Simulation summary

When AsCsHg4P2 (P4/mmm) is calculated with PBEsol, the V/N is 26.0 Å3/atom.

We ran r2SCAN+rVV10 on ordered Cd0.4Zn0.6S0.2Te0.8 (R3m) and found that its V/N is 28.8 Å3/atom.